LDA gives Pb3MgSe2Te2 (Cmm2) (remark: doubtful) a hole eff. mass (directional harmonic avg.) of 0.138 m_0.
rVV10 gives Pb3GeSe4 (Pm) (P1 atomic arrangement) a heat of formation of -0.31 eV atom⁻¹.